With DFT-r2SCAN, we obtain for CsSc(SeO3)2 [Pnma] an electronic permittivity of 3.17, a refractive index of 1.78, a birefringence of 0.163, a reflectance below the gap of 0.079, an electronic polarisability of 17.4 Å³ per formula unit and a highest polar longitudinal frequency of 893 cm-1.

With HSE06 + SOC, we obtain for HgGa4As4S [R3m] a undoped Seebeck coefficient with scattering by density of states (600 K) of -849 μV/K and a undoped Seebeck coefficient with scattering by density of states (900 K) of -566 μV/K.

With DFT-r2SCAN, we obtain for Ruddlesden-Popper SrLa2Al2O7 a rms displacement at 298 K (Sr, c) of 0.078 Å, a rms displacement at 298 K (Sr, perpendicular to c) of 0.071 Å, a rms displacement at 298 K (La, c) of 0.057 Å, a rms displacement at 298 K (La, perpendicular to c) of 0.063 Å, a rms displacement at 298 K (Al, c) of 0.076 Å and a rms displacement at 298 K (Al, perpendicular to c) of 0.055 Å.

Calculations on α-aluminum oxide hydroxide (at T = 300 K) with DFT-r2SCAN yield a frequency below which heat is carried (50%) of 183 cm-1 and a frequency below which heat is carried (90%) of 397 cm-1.

With DFT-r2SCAN, we obtain for zirconium sulphate [Pnma] a rms displacement along one axis at 0 K (Zr) of 0.034 Å, a rms displacement along one axis at 0 K (S) of 0.039 Å and a rms displacement along one axis at 0 K (O) of 0.063 Å.

Calculations on SnGeTe2 [Pm] (at T = 300 K) with r2SCAN+rVV10 yield a frequency below which heat is carried (50%) of 48 cm-1 and a frequency below which heat is carried (90%) of 107 cm-1.

With DFT-r2SCAN, we obtain for Li2Nb4O11 [C2/c] (remark: has imaginary modes) an electronic permittivity of 5.44, a refractive index of 2.33, a birefringence of 0.101, a reflectance below the gap of 0.160, an electronic polarisability of 29.3 Å³ per formula unit and a highest polar longitudinal frequency of 910 cm-1.

Calculations on Ba3Fe2O6 [I4/mmm] with r2SCAN+U yield a mean phonon frequency (Ba) of 112 cm-1, a mean phonon frequency (Fe) of 248 cm-1 and a mean phonon frequency (O) of 344 cm-1.

With DFT-r2SCAN, we obtain for Tl2SiF6 [Fm-3m] an energy of formation of -2.87 eV per atom.

With r2SCAN + SOC, we obtain for holes in Ba2InO3Br [P4/nmm] a Seebeck coefficient at 300 K (doping 1e+18 per cm³) of 551 μV/K, a Seebeck coefficient at 300 K (doping 1e+19 per cm³) of 352 μV/K, a Seebeck coefficient at 300 K (doping 1e+20 per cm³) of 156 μV/K and a Seebeck coefficient at 300 K (doping 1e+21 per cm³) of 29 μV/K.

Calculations on BaCaZnAs2 [Cmc21] with r2SCAN and r2SCAN+rVV10 yield a highest polar longitudinal frequency of 255 cm-1.

Calculations on free holes in MgGaAlTeSe3 [P1] with r2SCAN + SOC yield a Seebeck coefficient at 600 K (doping 1e+18 per cm³) of 721 μV/K, a Seebeck coefficient at 600 K (doping 1e+19 per cm³) of 523 μV/K, a Seebeck coefficient at 600 K (doping 1e+20 per cm³) of 328 μV/K and a Seebeck coefficient at 600 K (doping 1e+21 per cm³) of 145 μV/K.